When gaseous SI2 (name: sulfur diiodide) is calculated with binary-encounter-Bethe (BEB) theory on G0W0 levels//ωB97X-D3(BJ) (remark: not checked against measurements), the k_ion (Maxwellian electrons, kBT = 2 eV) is 8.5e-16 m³/s, the k_ion (Maxwellian electrons, kBT = 3 eV) is 5.9e-15 m³/s, the k_ion (Maxwellian electrons, kBT = 5 eV) is 3.2e-14 m³/s and the k_ion (Maxwellian electrons, kBT = 10 eV) is 1.4e-13 m³/s.